Crystal	Space group	Theory	Volume per atom [Å³ per atom]
Sc4Fe	I4/m	PBEsol	20.1